Simulation summary

At the HSE06 ΔSCF on r2SCAN+rVV10 geometries level, a Cl atom (bonded to B, and to Si of the surface; one of 2 alike) of intact adsorbed BCl3 on clean β-Si3N4(10-10) slab (coverage 0.76 per nm²) (remark: not checked against measurements; at best metastable, as a reacted form is lower; a bond of the surface opens) shows a core-level Cl 2p3/2 binding-energy shift (relative to Cl bonded to B in gaseous BCl3) of 0.19 eV.

At the r2SCAN ΔSCF on r2SCAN+rVV10 geometries level, a Cl atom (bonded to Mo) of intact adsorbed MoO2Cl2 on amino-functionalized (001) facet of monoclinic-phase HfO2, carrying 3.8 NH2 bridges and 3.8 OH bridges per nm² (coverage 0.95 per nm²) (remark: not checked against measurements; the surface is metastable, as it has a lower form) shows a core-level Cl 2p3/2 binding-energy shift (relative to Cl bonded to Mo in gaseous MoO2Cl2) of -3.13 eV, an initial-state part of the Cl 2p3/2 shift (relative to Cl bonded to Mo in gaseous MoO2Cl2) of -1.92 eV and a final-state (screening) part of the Cl 2p3/2 shift (relative to Cl bonded to Mo in gaseous MoO2Cl2) of -1.21 eV.

At the RPBE ΔSCF on r2SCAN+rVV10 geometries level, a Cl atom (bonded to 3 Ta of the surface; one of 2 alike) of reacted HfCl4 (split into Cl2Hf (on Ta) and 2 × Cl (on Ta)) on bare θ-TaN(0001), ending in Ta (coverage 1.12 per nm²) (remark: not checked against measurements; the surface is metastable, as it has a lower form; other products may be lower) shows a core-level Cl 2p3/2 binding-energy shift (relative to Cl bonded to Hf in gaseous HfCl4, after adding the adsorbate-free surface's work function) of -0.79 eV.